r²SCAN gives near-interface oxygen vacancy in a-Al2O3/a-InGaZn4O7 (interface 1, depth 5.0 Å into a-InGaZn4O7, CN(Ga) = 1, CN(Zn) = 3) (remark: one site in one model; shallow levels aren't counted; includes a wider rearrangement of the stack; a lower structure may be missing) a most stable defect charge state with the Fermi energy at the amorphous InGaZn4O7 valence-band edge of 2 e and a q at EF = E_CBM of amorphous InGaZn4O7 of 0.00 e. r²SCAN predicts that nitrogen on the oxygen site with added hydrogen near the interface of a-HfO2 on a-InGaZn4O7 (2.7 Å from interface 1 on the amorphous InGaZn4O7 side) (remark: one site in one model; shallow levels aren't counted; the passivant doesn't stay bonded at the defect; includes a wider rearrangement of the stack) has a most stable defect charge state with the Fermi energy at the amorphous InGaZn4O7 valence-band edge of 4 e and a q at EF = E_CBM of amorphous InGaZn4O7 of 0.00 e.